In5P4As in No. 119, +1.5% biaxial strain in the (001) plane / DFT-PBE / strain energy: 2.949 meV atom⁻¹ / half-trace of the in-plane stress tensor (compression negative): 1.159 GPa
Nb-Ru-Cu-Al compound NbRuCuAl in No. 47, +2.4% biaxial strain in the (001) plane, other dimensions held / MACE-MPA-0 (machine-learned potential) (remark: doubtful: it relaxed to a cell whose proportions differ from the given one's by over 8%) / strain energy: 23.44 meV atom⁻¹ / half-trace of the in-plane stress tensor (compression negative): 9.866 GPa
molybdenum cobalt sulfide (Mo2CoS4) in No. 12, +2% biaxial strain in the (010) plane, other dimensions held / PET-OMat-S (machine-learned potential) / strain energy: 8.129 meV atom⁻¹ / half-trace of the in-plane stress tensor (compression negative): 4.025 GPa
In3GaTe2Se2 in P3m1, +2.4% biaxial strain in the (0001) plane, other dimensions held / rev-vdW-DF2 / strain energy: 7.797 meV atom⁻¹ / half-trace of the in-plane stress tensor (compression negative): 1.573 GPa
ZrGeO4 in I-4m2, +3% biaxial strain in the (110) plane / DFT (LDA) / strain energy: 14.92 meV atom⁻¹ / half-trace of the in-plane stress tensor (compression negative): 6.558 GPa
Y3Sc4GaN8 in Pmmm, +2% uniaxial strain along [100] / PET-MAD-S 1.6 (machine-learned potential) / strain energy: 4.668 meV atom⁻¹ / uniaxial stress σ (positive in tension): 5.913 GPa
Cu2MnGaSe4 in I-4, -0.5% uniaxial strain along [001] / MACE-MPA-0 (machine-learned potential) / strain energy: 0.053 meV atom⁻¹ / uniaxial stress σ (positive in tension): -0.150 GPa
MoS2 (moly disulfide), 2D form, +0.8% uniaxial strain in its plane, at right angles to a shortest lattice vector / DFT-PBE / strain energy: 0.616 meV atom⁻¹ / uniaxial stress (tension positive): 0.967 N/m
ZrPtSe2Te2, sheet, +1.5% biaxial strain in its plane / PET-OMAD-S (machine-learned potential) / strain energy: 3.481 meV atom⁻¹ / average in-plane stress σ2D (+ tensile, − compressive): 0.910 N/m
4H-Ge in P63/mmc, -1% biaxial strain in the (0001) plane / DFT-PBE / strain energy: 2.362 meV atom⁻¹ / half-trace of the in-plane stress tensor (compression negative): -1.562 GPa
AuCuSn2 in P-3m1, +1.5% uniaxial strain along [1-100], other dimensions held / revPBE+D3(BJ) / strain energy: 1.460 meV atom⁻¹ / uniaxial stress σ (positive in tension): 1.677 GPa
Pb2SO5 in No. 12, +2% biaxial strain in the (001) plane / DFT-PBE / strain energy: 2.475 meV atom⁻¹ / half-trace of the in-plane stress tensor (compression negative): 1.232 GPa
cadmium zinc gallium oxide (CdZnGa4O8) in No. 216, +2.4% uniaxial strain along [110], other dimensions held / DFT-PBEsol / strain energy: 4.966 meV atom⁻¹ / uniaxial stress σ (positive in tension): 6.362 GPa
Mg-Au-In compound Mg2AuIn in No. 25, +2% biaxial strain in the (010) plane, other dimensions held / PET-OMat-S (machine-learned potential) / strain energy: 5.264 meV atom⁻¹ / half-trace of the in-plane stress tensor (compression negative): 1.886 GPa
Ag2Cu3NiSn2 in Amm2, -1% biaxial strain in the (001) plane / DFT-PBEsol (remark: doubtful) / strain energy: 1.484 meV atom⁻¹
TaReSi in Ima2, +1.5% biaxial strain in the (100) plane / PET-MAD-S 1.6 (machine-learned potential) / strain energy: 5.692 meV atom⁻¹ / half-trace of the in-plane stress tensor (compression negative): 4.011 GPa
Ti2CN in No. 65, +3% shear strain between [100] and [010] / MACE-MPA-0 (machine-learned potential) / strain energy: 5.938 meV atom⁻¹ / τ_shear: 6.465 GPa
L12 PtAu3 in No. 221, +1% uniaxial strain along [111], other dimensions held / EAM (force field) / strain energy: 1.361 meV atom⁻¹ / uniaxial stress σ (positive in tension): 2.491 GPa
Ta2WMo2 in I4mm, -0.75% biaxial strain in the (001) plane / EAM (force field) / strain energy: 2.057 meV atom⁻¹ / half-trace of the in-plane stress tensor (compression negative): -2.671 GPa
cubic lanthanum aluminium oxide in No. 221, -0.8% biaxial strain in the (001) plane / DFT-PBE / strain energy: 1.843 meV atom⁻¹ / half-trace of the in-plane stress tensor (compression negative): -3.009 GPa
KLaPdO3 in C2/m, +1.6% biaxial strain in the (010) plane / DFT-PBE / strain energy: 3.145 meV atom⁻¹ / half-trace of the in-plane stress tensor (compression negative): 2.051 GPa
In5PAs2Sb2 in No. 44, +3% biaxial strain in the (001) plane / DFT-PBE / strain energy: 10.56 meV atom⁻¹ / half-trace of the in-plane stress tensor (compression negative): 1.736 GPa
thallium tantalum niobium oxide (Tl2TaNbO6) in No. 123, +3% uniaxial strain along [110] / MACE-MPA-0+D3(BJ) (machine-learned potential) / strain energy: 8.058 meV atom⁻¹ / uniaxial stress σ (positive in tension): 6.390 GPa
gallium aluminum arsenide (GaAl7As8) in No. 115, +3% biaxial strain in the (001) plane / DFT-PBEsol / strain energy: 13.00 meV atom⁻¹ / half-trace of the in-plane stress tensor (compression negative): 2.945 GPa
TiRu2Al in P4/mmm, +2% uniaxial strain along [001] / SevenNet-0 (machine-learned potential) / strain energy: 2.325 meV atom⁻¹ / uniaxial stress σ (positive in tension): 2.673 GPa
MgO in Fm-3m, -0.8% biaxial strain in the (111) plane / rigid-ion Morse (force field) / strain energy: 1.337 meV atom⁻¹ / half-trace of the in-plane stress tensor (compression negative): -2.848 GPa
RbKRe4As4 in C2/m, +1% biaxial strain in the (010) plane / SevenNet-0 (machine-learned potential) (remark: doubtful: it relaxed to a cell whose proportions differ from the given one's by over 8%) / strain energy: 0.567 meV atom⁻¹ / half-trace of the in-plane stress tensor (compression negative): 0.349 GPa
Pb2ZrTiO6 in Pmm2, -2.4% biaxial strain in the (010) plane / DFT-PBE / strain energy: 8.468 meV atom⁻¹ / half-trace of the in-plane stress tensor (compression negative): -4.024 GPa
SnSi5C6 in No. 156, +2.4% biaxial strain in the (0001) plane, other dimensions held / MACE-MPA-0 (machine-learned potential) / strain energy: 18.90 meV atom⁻¹ / half-trace of the in-plane stress tensor (compression negative): 10.43 GPa
HfMn3Fe3SiGe5 in No. 3, +1.6% biaxial strain in the (100) plane / MACE-MPA-0 (machine-learned potential) / strain energy: 5.974 meV atom⁻¹ / half-trace of the in-plane stress tensor (compression negative): 4.213 GPa
Ni-Sn-Bi compound Ni3Sn2Bi2 in No. 12, -2% biaxial strain in the (010) plane / DFT-PBEsol / strain energy: 6.528 meV atom⁻¹ / half-trace of the in-plane stress tensor (compression negative): -2.973 GPa
TiSn2S3Se3, 2D form, +1% uniaxial strain along a shortest lattice vector / PET-MAD-S 1.6+D3(BJ) (machine-learned potential) / strain energy: 0.804 meV atom⁻¹ / uniaxial stress (tension positive): 0.634 N/m